Simulation summary

Ag$_{2}$Mg$_{3}$Sr in #191 / DFT (r2SCAN) / Mg–Ag nearest-neighbor distance: 2.86 Å / Sr–Ag nearest-neighbor distance: 3.34 Å
CoFe$_{7}$ in #65 / DFT (r2SCAN) / Fe–Co nearest-neighbor distance: 2.45 Å / shortest Fe–Fe distance: 2.47 Å
Fe$_{3}$Ti$_{2}$Hf in #123 / DFT (r2SCAN) / Ti–Fe nearest-neighbor distance: 2.57 Å / Hf–Fe nearest-neighbor distance: 2.67 Å
Al$_{10}$Mn$_{2}$Zr in #63 / DFT (r2SCAN) / Mn–Al nearest-neighbor distance: 2.52 Å / shortest Al–Al distance: 2.59 Å / Zr–Al nearest-neighbor distance: 3.03 Å